Simulation summary

Ca2RuPtO6 [C2/m, #12] was studied in WC, where its total magnetic moment per atom equals 0.19 μB/atom. Pb2Hg2SSe3 [P3m1, #156] was studied in HSE, where its formation energy per atom equals -0.31 eV atom⁻¹.